1. Y2Mg4C3Se (P-3m1): DFT (r2SCAN) volume 16.0 Å3/atom
2. CaMgRe2O6 (Pmc21): hybrid DFT (HSE06) magnetization M 0.00 μ_B/atom